DFT results

monoclinic Br2 Cs3 F1 H1 Rb1 (Pm, #6) by r²SCAN+D3(BJ) (remark: doubtful: it includes the strain energy of another functional's geometry) → enthalpy of mixing ΔH$_{mix}$ from the P2/m end members Rb$_4$HFBr$_2$ and Cs$_4$HFBr$_2$ 6.734 meV per atom